First-principles data

Q: What does DFT (r2SCAN) give for hexagonal CuTaSe2 in P63mc, no. 186?
A: The ΔE_f is -0.60 eV atom⁻¹.

Task: estimate the r2SCAN+rVV10 result for trigonal InGaS3 in P31c, no. 159.
Answer: ΔE_f -0.77 eV atom⁻¹

Q: What does DFT (r2SCAN) give for Hf3GeO8 in P-43m (no spin)?
A: The ΔE_f is -3.33 eV atom⁻¹.

Q: What does DFT (r2SCAN) give for hexagonal ordered TaTe0.5Se1.5 in P63/mmc, no. 194?
A: The ΔE_f is -0.80 eV atom⁻¹.

Q: What does DFT (r2SCAN) give for AlTaO4 in Cmmm?
A: The ΔE_f is -3.15 eV atom⁻¹.

Task: estimate the DFT (r2SCAN) result for orthorhombic Na3Sr2TaO6 in Fddd, no. 70.
Answer: ΔE_f -2.65 eV atom⁻¹

Q: What does r2SCAN+rVV10 give for monoclinic BiZn3O3F5 in P2/m, no. 10?
A: The ΔE_f is -2.02 eV atom⁻¹.

Q: What does DFT (r2SCAN) give for orthorhombic Mn2FeGa2Al in Cmmm, no. 65?
A: The ΔE_f is -0.24 eV atom⁻¹.

Task: estimate the hybrid DFT (HSE06) result for Sr3Ga2O5Cl2 in I4/mmm.
Answer: ΔE_f -2.46 eV atom⁻¹

Q: What does r2SCAN+U give for cubic TiV4O12 in P213, no. 198?
A: The ΔE_f is -2.45 eV atom⁻¹.

Task: estimate the DFT (r2SCAN) result for KZnP in P63/mmc.
Answer: ΔE_f -0.59 eV atom⁻¹

Task: estimate the DFT (r2SCAN) result for Th3Te in Pbcm.
Answer: ΔE_f -0.52 eV atom⁻¹

Q: What does r2SCAN+rVV10 give for rhombohedral Ba7Cd2Te8 in R-3m, no. 166?
A: The ΔE_f is -1.74 eV atom⁻¹.

Q: What does DFT (r2SCAN) give for trigonal Zr35WReAl17C18 in P3m1, no. 156?
A: The ΔE_f is -0.69 eV atom⁻¹.

Q: What does DFT (r2SCAN) give for trigonal Ti2Os in P-3m1, no. 164?
A: The ΔE_f is -0.51 eV atom⁻¹.

Q: What does DFT (PBEsol) give for hexagonal Hf4Zr5 in P63/mmc, no. 194?
A: The ΔE_f is 0.00 eV atom⁻¹.

Q: What does r2SCANh give for SrSnTe2 in P-3m1?
A: The ΔE_f is -1.14 eV atom⁻¹.

Q: What does r2SCAN+rVV10 give for tetragonal ordered Ga0.5Al0.5As in P41212, no. 92?
A: The ΔE_f is -0.43 eV atom⁻¹.

Q: What does DFT (r2SCAN) give for rhombohedral Y2Zr3CN4 in R3m, no. 160?
A: The ΔE_f is -1.78 eV atom⁻¹.

Task: estimate the DFT (r2SCAN) result for LaBiW2O9 in C2/c.
Answer: ΔE_f -2.48 eV atom⁻¹

Task: estimate the hybrid DFT (HSE06) result for rhombohedral CsIr(SO4)2 in R-3, no. 148.
Answer: ΔE_f -1.38 eV atom⁻¹

Task: estimate the DFT (r2SCAN) result for triclinic Co4Ge3As in P-1, no. 2.
Answer: ΔE_f -0.12 eV atom⁻¹

Q: What does r2SCAN+rVV10 give for orthorhombic Li4CdZnIn4Se4S6 in Pmc21, no. 26?
A: The ΔE_f is -1.02 eV atom⁻¹.

Task: estimate the DFT (r2SCAN) result for triclinic Na15CuSi16O16N16 in P1, no. 1.
Answer: ΔE_f -1.87 eV atom⁻¹